Simulation summary

Pt in Fm-3m, step along [010] on the (100) surface, unreconstructed, one layer high, from the vicinal (701) surface with terraces 13.7 Å wide, for the Pt atom with 9 neighbours within 3.32 Å | PBEsol | outward relaxation perpendicular to the vicinal surface relative to the bulk-terminated position 0.15 Å | average relative bond-length change Δd/d$_{bulk}$ 0.1 % | ε$_{d}$ − E$_{F}$ (occupied states only) -2.67 eV